Simulation summary

H2O adsorbed on the Rh(211) surface with 1.7 preadsorbed EtCp ligands per nm², 1.78 nm² of surface per periodic cell by RPBE//rev-vdW-DF2 (remark: the same calculation in rev-vdW-DF2 missed its lab check on clean surfaces) → adsorption energy (negative if bound) -0.14 eV
Ru(dmpd)2 adsorbed on Ru(10-15) precovered with 1.2 dmpd per nm², 1.69 nm² cell, dmpd: 2,4-dimethylpentadienyl by RPBE//rev-vdW-DF2 (remark: the same calculation in rev-vdW-DF2 missed its lab check on clean surfaces; an adsorbed state may be short-lived) → adsorption energy (negative if bound) 0.98 eV, change in adsorption energy from the clean surface (positive if weaker) 2.26 eV